Calculated properties

compound & method & remark & electronic reaction energy [eV] & reaction free energy with each gas at 1 bar (200 °C) [eV] & reaction free energy with each gas at 1 bar (300 °C) [eV] & reaction free energy with each gas at 1 bar (400 °C) [eV] \\
\hline
the reaction MoOCl3(g) + NH3(g) → Mo(s) + 1/2 N2(g) + 1/2 O2(g) + 3 HCl(g) & optB88-vdW//rev-vdW-DF2 & this method missed its lab check, putting depositions too far uphill & 3.91 & 2.56 & 2.33 & 2.11 \\